First-principles data

crystal	space group	system	theory	remark	isotropic hyperfine parameter a(⁶⁹Ga) [MHz]	axial hyperfine coupling constant b of ⁶⁹Ga (with A∥ = a + 2b) [MHz]
β-gallium oxide	C2/m, monoclinic	In atom occupying a Ga lattice site paired with a S atom occupying an O lattice site, charge +1, spin 1/2, on the O site with 3 Ga at a mean 1.91 Å and the Ga site with 6 O at a mean 2.00 Å, about C1 symmetry, nucleus: Ga with 5 O at 1.93 to 2.08 Å and 1 S at 2.34 Å, 2.34 Å from the atom with the most spin	PBEsol on HSE06 geometries	this charge is never the stable one; the isotropic part lacks core polarization	-19.5	0.34
wurtzite GaN	P63mc	Fe on Ga's site next to interstitial Li, charge 0, spin 2, about Cs symmetry, nucleus: Ga with 4 N at 1.92 to 2.00 Å and 1 Li at 2.36 Å, 3.39 Å from the atom with the most spin, mean of 2 alike	r²SCAN on HSE06 geometries	the isotropic part lacks core polarization; in a test radical the isotropic part was over 25% off the all-electron value	5.92	0.57
zinc-blende GaAs	F-43m	Pt on Ga's site, charge 0, spin 3/2, about Td symmetry, nucleus: Ga with 4 As at 2.45 to 2.46 Å, 8.01 Å from the atom with the most spin, mean of 12 alike	PBEsol on HSE06 geometries	the ground state is unsure; the isotropic part lacks core polarization	7.30	0.63